Simulation summary

With PET-OMat-S (machine-learned potential), we obtain for Ni6AlGaSi4 (P6/mmm) a formation energy from the elements of -0.5 eV atom⁻¹.
With WC, we obtain for PbCuPt$_2$O$_6$ (Cmmm) (remark: doubtful: it includes the strain energy of another functional's geometry) a formation energy from the elements of -0.7 eV atom⁻¹.
With HSE06, we obtain for CdGeP$_2$ (P$\bar{4}$m2) (remark: doubtful: it includes the strain energy of another functional's geometry) a formation energy from the elements of -0.1 eV atom⁻¹. In the lab, CdGeP2 (I-42d) shows a formation enthalpy of -97.2 kJ/mol, or -0.252 eV/atom.
Calculations on In$_6$AsSb$_5$ (Pmm2) with r²SCAN yield a formation energy from the elements of -0.3 eV atom⁻¹.
With PBEsol, we obtain for WAl$_5$ (R32) a formation energy from the elements of -0.1 eV atom⁻¹.
With r²SCAN, we obtain for Cu$_2$InSn (Pmmn) (starting from the P21/m structure) a formation energy from the elements of 0.0 eV atom⁻¹.
Calculations on Zr4HfWN6 (C2/m) with HSE06 yield a formation energy from the elements of -1.3 eV atom⁻¹.
With SevenNet-l3i5 (machine-learned potential), we obtain for La4BiSbSe2 (P2/m) a formation energy from the elements of -1.6 eV atom⁻¹.
With PBEsol, we obtain for Ca$_2$ZrBiO$_6$ (P2$_1$/c) a formation energy from the elements of -2.6 eV atom⁻¹.
With r²SCAN, we obtain for Ni2AgCu6Sn3 (Imm2) a formation energy from the elements of 0.0 eV atom⁻¹.
Calculations on TiRuO4 (C2/m) with PBEsol yield a formation energy from the elements of -2.0 eV atom⁻¹.
With WC, we obtain for Al$_4$B$_3$As$_7$ (Imm2) (remark: doubtful: it includes the strain energy of another functional's geometry) a formation energy from the elements of -0.1 eV atom⁻¹.
With PET-MAD-S 1.6 (machine-learned potential), we obtain for NaIn3As2Se2 (P-4m2) a formation energy from the elements of -0.7 eV atom⁻¹.
With PET-OMat-S (machine-learned potential), we obtain for Ca4Ir2NiPtN4 (Fmmm) a formation energy from the elements of -0.7 eV atom⁻¹.
With MS1, we obtain for rhombohedral Mg2IrZnO6 (R3) (remark: doubtful: it includes the strain energy of another functional's geometry) a formation energy from the elements of -1.6 eV atom⁻¹.
Calculations on CaCu$_2$SiSe$_3$Te (Cm) (Cm-ordered, unlike-pair fraction 44%) with rMS-RPBEl (remark: doubtful: it includes the strain energy of another functional's geometry) yield a formation energy from the elements of -0.5 eV atom⁻¹.
Calculations on RuPdAs (F$\bar{4}$3m) with PBEsol yield a formation energy from the elements of -0.2 eV atom⁻¹.
With PET-OMat-S (machine-learned potential), we obtain for MnFe$_2$Pt$_2$Co$_5$ (P4mm) a formation energy from the elements of 0.0 eV atom⁻¹.
Calculations on YIrIn (C2/m) with HSE06 yield a formation energy from the elements of -0.7 eV atom⁻¹.
With LDA, we obtain for BiAlBr6 (R-3) a formation energy from the elements of -1.2 eV atom⁻¹.
Calculations on Mg2CuAlSe4 (I-42m) with PET-OMat-S (machine-learned potential) yield a formation energy from the elements of -0.9 eV atom⁻¹.
Calculations on La$_3$CdO (Pm$\bar{3}$m) with PBEsol yield a formation energy from the elements of -1.3 eV atom⁻¹.
With HSE06, we obtain for BaCaMn4Bi4 (Pm) (remark: not the ground state; doubtful: it includes the strain energy of another functional's geometry) a formation energy from the elements of -0.3 eV atom⁻¹.
Calculations on FeS (P6$_3$/mmc) with PET-OMat-S (machine-learned potential) yield a formation energy from the elements of -0.3 eV atom⁻¹. Measurements on FeS (pyrrhotite-α) find a formation enthalpy of -100 kJ/mol (298 K).
Calculations on Ta$_5$Cr$_4$ (I4/mmm) with OFR2 (remark: doubtful: it includes the strain energy of another functional's geometry) yield a formation energy from the elements of 0.1 eV atom⁻¹.
With PBEsol, we obtain for MnRhCoAl (P$\bar{4}$3m) a formation energy from the elements of -0.4 eV atom⁻¹.
With r²SCAN, we obtain for TiSnPtTe6 (Cm) (remark: doubtful: it includes the strain energy of another functional's geometry) a formation energy from the elements of -0.4 eV atom⁻¹.
With MS-B86bl, we obtain for Fe$_5$B$_2$Si (I4/mcm) (remark: doubtful: it includes the strain energy of another functional's geometry) a formation energy from the elements of -0.3 eV atom⁻¹.
With SevenNet-l3i5 (machine-learned potential), we obtain for CrNi$_3$Se$_2$S$_2$ (Cmm2) a formation energy from the elements of -0.4 eV atom⁻¹.
With vdW-DF2, we obtain for CsNaZnS$_2$ (C2/c) (remark: doubtful: it includes the strain energy of another functional's geometry) a formation energy from the elements of -1.4 eV atom⁻¹.
Calculations on TiTa$_2$NbO$_8$ (C222) with PBEsol yield a formation energy from the elements of -2.8 eV atom⁻¹.
Calculations on C$_6$H$_9$TlF$_3$NO (P2$_1$/c) with optPBE-vdW yield a formation energy from the elements of -0.6 eV atom⁻¹.